First-principles data

formula & system & method & energy relative to the unstrained cell [meV/atom] & mean in-plane stress, positive in tension [GPa] \\
\hline
tetragonal germanium dioxide & biaxially strained by +1% in the (001) plane & rigid-ion Morse (force field) & 2.823 & 4.697 \\